monoclinic Al<sub>5</sub>Co<sub>2</sub>CuMnPt (Pm, #6) by DFT (PBEsol) -> electronic density of states near the Fermi level (within about 0.2 eV) 0.534 states/eV per atom, spin polarization ratio near the Fermi energy 1.40 %, maximum atom-resolved spin moment 1.325 μ_B
orthorhombic BaCCo<sub>2</sub>O (Fmmm, #69) by DFT (PBE) -> electronic density of states near the Fermi level (within about 0.2 eV) 0.470 states/eV per atom, spin polarization ratio near the Fermi energy -2.04 %, maximum atom-resolved spin moment 0.075 μ_B
monoclinic MoS<sub>2</sub>Se<sub>2</sub>W (Pm, #6), -3% (001) biaxial strain by SevenNet-l3i5+D3(BJ) (machine-learned potential) -> minimum optical phonon frequency ω<sub>min</sub> at the Γ point (imaginary modes negative) 108.6 1/cm
orthorhombic Ge<sub>3</sub>Si<sub>5</sub> (Cmm2, #35) by DFT (PBE) (remark: without LO-TO splitting) -> ω<sub>max</sub>(Γ) 473 1/cm
gamma′-Co<sub>3</sub>Ta by PW91 -> electronic density of states near the Fermi level (within about 0.2 eV) 0.904 states/eV per atom, mean Fermi velocity ⟨v<sub>F</sub>⟩ 2.646 10⁵ m/s
Ga8Se7S (P3m1) by PBE+D3(BJ) -> calculated smallest valence-to-conduction band gap at the same k-point 0.801 eV
CaLa2Zr (P-3m1) by r2SCAN meta-GGA (remark: doubtful: it includes the strain energy of another functional's geometry) -> formation energy per atom 0.17 eV atom⁻¹
pyrochlore O<sub>7</sub>Pb<sub>2</sub>Ta<sub>2</sub>, external pressure of 6 GPa by HSE06 hybrid DFT -> calculated E<sub>gap</sub> 2.47 eV
C11b Ni<sub>2</sub>Ta by DFT (PBE) (remark: without LO-TO splitting) -> ω<sub>max</sub>(Γ) 247 1/cm
cubic CrF<sub>6</sub>Li<sub>2</sub>Na (Fm-3m, #225) by DFT (PBE) -> magnetic moment per atom 0.30 μ_B/atom
monoclinic NbSe<sub>8</sub>TaV<sub>2</sub> (C2/m, #12) by DFT-LDA -> formation energy per atom -0.66 eV atom⁻¹
PdSe (P63/mmc) by r2SCAN meta-GGA -> electronic density of states near the Fermi level (within about 0.2 eV) 0.461 states/eV per atom, mean Fermi velocity ⟨v<sub>F</sub>⟩ 4.799 10⁵ m/s